Formula  Symmetry  Functional  Volumetric mass density [g/cm3]  E_compound − E_competing phases [meV atom⁻¹]
Dy9S8F11  Imm2  r²SCAN+rVV10  7.57  38